Calculations on Sc₄Ti₂Ge₃N₃ (C2/c, #15) with r2SCAN meta-GGA yield an average QTAIM atomic volume of Sc of 10.2 Å³, an average QTAIM atomic volume of Ti of 9.7 Å³, an average QTAIM atomic volume of Ge of 24.1 Å³ and an average QTAIM atomic volume of N of 13.5 Å³.
With r²SCAN+U, we obtain for CdNiCl₅ (C2/c, #15) an average QTAIM atomic volume of Cd of 17.1 Å³, an average QTAIM atomic volume of Ni of 9.6 Å³ and an average QTAIM atomic volume of Cl of 27.9 Å³.
With r²SCAN+rVV10, we obtain for Y₆PtGe₂Se₃ (C2/m, #12) an average QTAIM atomic volume of Y of 15.8 Å³, an average QTAIM atomic volume of Pt of 34.3 Å³, an average QTAIM atomic volume of Ge of 33.9 Å³ and an average QTAIM atomic volume of Se of 32.6 Å³.
With r2SCAN meta-GGA, we obtain for Zr2MoRu5B2 (P4/mbm) an average QTAIM atomic volume of Zr of 12.3 Å³, an average QTAIM atomic volume of Mo of 13.8 Å³, an average QTAIM atomic volume of Ru of 16.4 Å³ and an average QTAIM atomic volume of B of 7.9 Å³.
Calculations on Pd₃Bi₂Se (C2/c, #15) with r2SCAN meta-GGA yield an average QTAIM atomic volume of Pd of 18.4 Å³, an average QTAIM atomic volume of Bi of 23.7 Å³ and an average QTAIM atomic volume of Se of 19.7 Å³.
With r2SCAN meta-GGA, we obtain for Ca₄Au₅Zn₂ (P2/m, #10) an average QTAIM atomic volume of Ca of 13.9 Å³, an average QTAIM atomic volume of Au of 30.3 Å³ and an average QTAIM atomic volume of Zn of 21.7 Å³.
Calculations on C14H24CuN2O10S4 (P-1) with r²SCAN+rVV10 yield an average QTAIM atomic volume of N of 12.4 Å³, an average QTAIM atomic volume of H of 5.3 Å³, an average QTAIM atomic volume of Cu of 9.6 Å³, an average QTAIM atomic volume of C of 10.4 Å³, an average QTAIM atomic volume of O of 17.3 Å³ and an average QTAIM atomic volume of S of 10.5 Å³.
Calculations on L12 ZrAl3 (Pm-3m) with r2SCAN meta-GGA yield an average QTAIM atomic volume of Zr of 16.5 Å³ and an average QTAIM atomic volume of Al of 17.2 Å³.
Calculations on Ca₃Th₂PuP₆ (C2/m, #12) with r²SCAN+rVV10 yield an average QTAIM atomic volume of Ca of 14.0 Å³, an average QTAIM atomic volume of Th of 21.9 Å³, an average QTAIM atomic volume of Pu of 20.3 Å³ and an average QTAIM atomic volume of P of 32.2 Å³.
With r2SCAN meta-GGA, we obtain for Ca₂CmSbO₆ (Pc, #7) an average QTAIM atomic volume of Ca of 11.6 Å³, an average QTAIM atomic volume of Cm of 17.3 Å³, an average QTAIM atomic volume of Sb of 8.8 Å³ and an average QTAIM atomic volume of O of 14.1 Å³.
Calculations on C15H18N2O2S (P-1) with r²SCAN+rVV10 yield an average QTAIM atomic volume of C of 9.2 Å³, an average QTAIM atomic volume of H of 6.2 Å³, an average QTAIM atomic volume of O of 15.2 Å³, an average QTAIM atomic volume of N of 13.5 Å³ and an average QTAIM atomic volume of S of 31.4 Å³.
With r²SCAN+U, we obtain for BaTm₂CoO₅ (Pnma, #62) an average QTAIM atomic volume of Ba of 22.2 Å³, an average QTAIM atomic volume of Tm of 11.9 Å³, an average QTAIM atomic volume of Co of 9.5 Å³ and an average QTAIM atomic volume of O of 12.8 Å³.
Calculations on LiUNbO6 (P21/c) with r2SCAN meta-GGA yield an average QTAIM atomic volume of Li of 3.5 Å³, an average QTAIM atomic volume of U of 14.3 Å³, an average QTAIM atomic volume of Nb of 9.3 Å³ and an average QTAIM atomic volume of O of 15.6 Å³.
Calculations on VCuAu (P4/nmm, #129) with r2SCAN meta-GGA yield an average QTAIM atomic volume of V of 12.9 Å³, an average QTAIM atomic volume of Cu of 11.6 Å³ and an average QTAIM atomic volume of Au of 18.4 Å³.
Calculations on NaZnInCl6 (P-31c) with r²SCAN+rVV10 yield an average QTAIM atomic volume of Na of 9.3 Å³, an average QTAIM atomic volume of Zn of 10.2 Å³, an average QTAIM atomic volume of In of 13.5 Å³ and an average QTAIM atomic volume of Cl of 29.8 Å³.
With r²SCAN+rVV10, we obtain for LiAgPbBr₄ (Imma, #74) an average QTAIM atomic volume of Li of 4.0 Å³, an average QTAIM atomic volume of Ag of 25.4 Å³, an average QTAIM atomic volume of Pb of 24.8 Å³ and an average QTAIM atomic volume of Br of 37.4 Å³.